Simulation summary

| crystal | symmetry | functional | result |
|---|---|---|---|
| TaZr2La3N6 | C2/m | DFT (r2SCAN) | energy of formation -1.65 eV per atom |
| Mg2Ag2AsO6 | C2/m | DFT (r2SCAN) | mean Bader charge (Ag) 0.77 e; mean Bader charge (Mg) 1.75 e; mean Bader charge (As) 2.81 e; mean Bader charge (O) -1.31 e |
| PtFeLa2O6 | P-1 | r2SCAN+U | electrons per atom (filled shells, Pt 5d) 7.6; band centre from the valence band top (filled shells, Pt 5d) -4.45 eV; electrons per atom (filled shells, O 2p) 4.9; band centre from the valence band top (filled shells, O 2p) -3.99 eV |
| RuTaBaAs2 | I-4m2 | DFT (r2SCAN) | mean interband ε2 from 800 to 2500 nm 16 |
| Fe2Li3HP4O14 | P-1 | r2SCAN+U | mean electron mass 29.00 electron masses |
| Co4Ba2Si5 | Cmcm | DFT (r2SCAN) | field gradient Vzz (Ba) 19.9 ×10²¹ V/m²; field gradient's asymmetry (Ba) 0.17; quadrupole coupling size (Ba) 114 MHz; highest NQR line (Ba) 57.2 MHz |
| WTa2Zr | P4/mmm | DFT (r2SCAN) | colour CIELAB (L*) 79; colour CIELAB (a*) 1; colour CIELAB (b*) 3; colour CIELAB (C*) 3 |
| MgSiSe3 | P21/c | r2SCAN+rVV10 | elastic constant (C46) 2.4 GPa |